Crystal & Case & Theory & Wiberg bond order from Co to the ligand's alcohol O & Smallest Wiberg bond index for carboxy O atoms bound to Co & WBI_max for Co–O(carboxyl) & Lowest Co–OH2 Wiberg bond index & Highest WBI among the Co–H2O bonds \\
\hline
[Co(C6H5O7)(H2O)3](aq) & octahedral, singlet, ligand bound by 1 alcohol O and 2 carboxyl O, protonated at carboxyl O; ligand, in any protonation state: citrate & ωB97M-V/SMD//B3LYP-D4 with no outer waters & 0.53 & 0.44 & 0.45 & 0.24 & 0.28 \\